Computed values

trigonal LiZr₃Te₆ (P3̄1m, no. 162) by optB86b-vdW => net moment 0.00 μB per atom
orthorhombic Lu₂Se₂S (Immm, no. 71) by rev-vdW-DF2 => net moment 0.00 μB per atom
tetragonal Sr₈Bi₅Br (I4̄, no. 82) by r2SCAN+rVV10 => net moment 0.00 μB per atom
rhombohedral Ga₂SbP (R3m, no. 160) by r2SCAN+rVV10 => net moment 0.00 μB per atom
tetragonal DyNbO₄ (I4₁/a, no. 88) by HSE06 (remark: 4f moments left out) => net moment 0.00 μB per atom
tetragonal SrAg₁₁ (I4₁/amd, no. 141) by r²SCAN => net moment 0.00 μB per atom
cubic InCr₄S₈ (F4̄3m, no. 216) by r²SCAN => net moment 0.85 μB per atom
trigonal Sc₂Ir₃Al (P3̄m1, no. 164) by r²SCAN => net moment 0.00 μB per atom
LaAuAl3 (I4mm) by r²SCAN => net moment 0.00 μB per atom
hexagonal BaNbS₃ (P6₃/mmc, no. 194) by r2SCAN+rVV10 => net moment 0.00 μB per atom
hexagonal Hf₂NbMn₃ (P6₃/mmc, no. 194) by r²SCAN => net moment 0.00 μB per atom
orthorhombic SmMg₂Pt (Cmcm, no. 63) by r²SCAN (remark: 4f moments left out) => net moment 0.00 μB per atom
monoclinic Cs₁₂Pb₁₁GaBr₂₄Cl₁₂ (Cm, no. 8) by HSEsol (remark: the magnetic order is undecided) => net moment 0.02 μB per atom
triclinic Cu₁₅Hg₈ReSi₈Te₂₄S₈ (P1, no. 1) by r2SCAN+rVV10 => net moment 0.00 μB per atom
HgCdTe2 (I-42d) by r²SCAN => net moment 0.00 μB per atom
TiSi2 (P6422) by r²SCAN => net moment 0.00 μB per atom
Ta4Mo3Fe (Pmmm) by r²SCAN => net moment 0.00 μB per atom
orthorhombic BiSbS₃ (Pnma, no. 62) by r2SCAN+rVV10 => net moment 0.00 μB per atom
tetragonal Bi₁₅ScV₁₆O₆₄ (I4̄m2, no. 119) by r²SCAN => net moment 0.00 μB per atom
beta-La₂WO₆ (P2₁2₁2₁, no. 19) by r²SCAN => net moment 0.00 μB per atom
tetragonal CaLaAlO₄ (I4mm, no. 107) by r²SCAN => net moment 0.00 μB per atom
orthorhombic Li₃Sr₂Sn₅ (Ibam, no. 72) by r²SCAN => net moment 0.00 μB per atom
Ru2SiB2 (I4/mmm) by r²SCAN => net moment 0.00 μB per atom
tetragonal CuZn₂InSe₄ (I4̄2m, no. 121) by r²SCAN => net moment 0.00 μB per atom
trigonal Zr₆O (P3̄1m, no. 162) by r²SCAN => net moment 0.00 μB per atom
monoclinic Mn₁₆Rh₁₅AuSi₁₆ (Cm, no. 8) by r²SCAN => net moment 1.27 μB per atom
MnNb3Se8 (P63/mmc) by r2SCAN+rVV10 => net moment 0.00 μB per atom
rhombohedral MgCl₄ (R3̄m, no. 166) by r2SCAN+rVV10 => net moment 0.00 μB per atom
CuAu-ordered Ga2SbAs (P-4m2) by r2SCAN+rVV10 => net moment 0.00 μB per atom
orthorhombic Ho₈Cr₇O₂₈(NO₄) (I222, no. 23) by r2SCAN+U (remark: 4f moments left out) => net moment 0.15 μB per atom
La3Ag8Al3 (C2/m) by r²SCAN => net moment 0.00 μB per atom
rhombohedral Fe₅Co₄Ge (R3̄m, no. 166) by r²SCAN => net moment 2.00 μB per atom